Calculated properties

Within DFT (PBE), the PtHg₂GaPb₂(112̄0) surface in #166 (t_film = 4.7 Å) is found to have a density of states within about 0.2 eV of the Fermi level of 0.549 states/eV per atom.